First-principles data

crystal	space group	method	formation energy [eV/atom]
Sn4S6TeSe	Pm	PBE+D3(BJ)	-0.4